formula  case  functional  remark  shortest bond from adsorbate As to surface Al [Å]  largest change in As-H bond length on adsorption [Å]
AsH3 on amorphous Al2O3 with fluorine at 7.2 per nm²  adsorbed without dissociation, 0.90/nm²  r2SCAN+rVV10  one small patch, and a learned potential made the glass; the surface is metastable, as it has a lower form  2.66  -0.018